Calculated properties

crystal  symmetry  case  functional  remark  result
InZn<sub>2</sub>La  Pmma, #51  (001)-oriented surface, 15.3 Å slab  PBEsol  -  work function Φ 3.6 eV
TbH<sub>2</sub>O<sub>2</sub>Cl  P2<sub>1</sub>/m, #11  (010)-oriented surface, 3.6 Å slab  HSE03  not the ground state; doubtful: the cells may differ in a second way, such as a distortion that only some of them made, so their differences needn't come from the stated change  calculated band gap E<sub>g</sub> 5.4 eV
Ge11Si5  P3m1  neutral Ge vacancy (site 11 of 11), 48-atom cell  optB86b-vdW  -  calculated E<sub>LUMO</sub> − E<sub>HOMO</sub> 0.000 eV
Au<sub>3</sub>Ag<sub>5</sub>  Pmm2, #25  -  r²SCAN  -  ΔE<sub>f</sub> 0.0 eV/atom
Al<sub>5</sub>NiPt<sub>3</sub>  P3m1, #156  (11-20)-oriented surface, 6.2 Å slab  HSE06  -  calculated band gap E<sub>g</sub> 0.0 eV
SnNbK<sub>2</sub>O<sub>6</sub>  Fm-3m, #225  neutral niobium on the tin site, supercell size: 40 atoms  PBEsol  -  density of states within about 0.4 eV of the Fermi energy 0.417 states/eV per atom
SnGeSi2O8  P-4  H substituting for O (next to 1 Si), 1 in 16  PBEsol  -  total spin moment per cell 1 μ_B; largest local magnetic moment (spin contribution) 0.135 μ_B
Hf<sub>2</sub>Sc<sub>7</sub>  P-31m, #162  -  WC  doubtful: it includes the strain energy of another functional's geometry  ΔE<sub>f</sub> 0.1 eV/atom
Pb3SSeTe  P21/m  -  PET-MAD-S 1.6 (machine-learned potential)  -  bulk modulus B 18 GPa
CaPdIn5  P4/mmm  neutral In vacancy (12-fold site), 28-atom cell, from the pure elements  PET-OMat-S (machine-learned potential)  -  ΔE<sub>f</sub> 0.9 eV
CdLi<sub>2</sub>Ag<sub>2</sub>Au<sub>4</sub>  C2/m, #12  -  PET-OMAD-S (machine-learned potential)  -  isotropic shear modulus μ (Hill approximation) 30.84 GPa; VRH Young's modulus 83.85 GPa; frequency of the highest optical mode at Γ in the computed cell 332.7 cm-1; energy of mixing ΔE<sub>mix</sub> (reference states: Au<sub>4</sub>Ag<sub>2</sub>Li<sub>3</sub> and Au<sub>4</sub>Ag<sub>2</sub>Cd<sub>3</sub>, both in space group C2/m) -13.48 meV atom⁻¹; ν<sub>VRH</sub> 0.359; longitudinal sound velocity v<sub>l</sub> (polycrystalline) 3.325 km s⁻¹
W<sub>2</sub>MgCaO<sub>8</sub>  I-4, #82  -  SOGGA  doubtful  electron effective mass m* 2.44 m_0
RhWNb<sub>6</sub>  I4/mmm, #139  (100)-oriented surface, 11.4 Å slab  r²SCAN  -  mean nearest-neighbor separation 2.734 Å; separation of the film's two opposite outermost atomic planes 9.197 Å; shortest interatomic distance 2.618 Å
Al8C3N4  R-3m  Cl substituting for N (site 2 of 2), 1 in 12  PBEsol  -  ΔE<sub>sub</sub> 4.8 eV
Al<sub>2</sub>Hf<sub>3</sub>  -  film with its surfaces parallel to the (100) planes, with a thickness of about 11 Å  BEEF-vdW  -  work function Φ 4.0 eV
PbSnRu  Ima2, #46  -  LDA+SOC  -  density of states within about 0.4 eV of the Fermi energy 0.731 states/eV per atom